Q: What does DFT (r2SCAN) give for Ti3Al (Pm-3n)?
A: The longitudinal speed of sound in a polycrystal is 6.768 km/s, the transverse speed of sound in a polycrystal is 3.692 km/s and the elastic Debye temperature is 480.0 K.
When Ti0.75Al0.25 (alloy, α2) is measured, the Debye temperature is 495 K (calorimetric, low-temperature calorimetry).